Simulation summary

| compound | system | theory | shortest nonbonded H···Se distance between adsorbate H and surface Se [angstrom] |
|---|---|---|---|
| Hf(NMe2)4 adsorbed on a free monolayer of WSe2 | molecularly adsorbed at 0.66 per nm² | r2SCAN+rVV10 | 2.84 |